Computed values

intermediate in the aqueous cleavage of the Si-O bond of Si(NH2)3-OSiH3 (a cluster model of silicon oxynitride) by F⁻, 3 further explicit waters, etchant at 1 mol/L, associative path; at this point: adduct by ωB97M-V/SMD//B3LYP-D4 → Si–O(leaving group) Wiberg bond index 0.52, charge of the central Si in Knizia's intrinsic atomic orbital scheme 1.79 e, IAO charge on the leaving O -1.05 e, Wiberg index of the Si–F bond just formed 0.43